Computed values

| formula | case | method | remark | result |
|---|---|---|---|---|
| bare monoclinic HfO2(-111) | C atom (bonded to 3 H and N; C-N 1.46 Å) of intact adsorbed Hf(NMe2)4, coverage 0.76 per nm² | r2SCAN ΔSCF on r2SCAN+rVV10 geometries | not checked against measurements | carbon 1s core-electron binding-energy shift relative to C bonded to 3 H and N in gaseous Hf(NMe2)4, averaged over 8 such atoms -0.08 eV; initial-state part of the C 1s shift relative to C bonded to 3 H and N in gaseous Hf(NMe2)4, a mean over 8 such atoms 1.32 eV; ΔE_FS for C 1s relative to C bonded to 3 H and N in gaseous Hf(NMe2)4, mean of 8 such atoms -1.40 eV |
| (101)-oriented α-cristobalite SiO2 with surface concentrations of 2.4 × 10¹⁴ OSi(CH3)3/cm² and 2.4 × 10¹⁴ OH/cm² | C atom (in a molecule with no bond to the surface; bonded to 2 C; one of 2 alike) of intact adsorbed 3-hexyne, coverage = 0.61/nm2 | r2SCAN ΔSCF on r2SCAN+rVV10 geometries | not checked against measurements; one of several forms of this termination; at best metastable, as a reacted form is lower | core-level C 1s binding-energy shift (relative to C bonded to 2 C in gaseous hexyne) -0.36 eV; initial-state part of the C 1s shift (relative to C bonded to 2 C in gaseous hexyne) 0.55 eV; final-state (screening) part of the C 1s shift (relative to C bonded to 2 C in gaseous hexyne) -0.91 eV |